DFT results

[r2SCAN molecular dynamics] bare Co(0001), recoil ejection of Co from the surface, kick 25° from the outward normal at a random open azimuth to the Co atom, which has 9 Co-Co bonds to the surface and is outermost, 0.63 nm² cell at 0 K, one trajectory after a recoil of 7.9 eV: normal translational energy En of Co at time 11.99 fs = 6.04 eV, normal translational energy En of Co at time 23.29 fs = 5.52 eV, normal translational energy En of Co at time 35.24 fs = 4.82 eV, normal translational energy En of Co at time 48.07 fs = 3.93 eV, normal translational energy En of Co at time 64.56 fs = 2.82 eV, normal translational energy En of Co at time 80.36 fs = 1.99 eV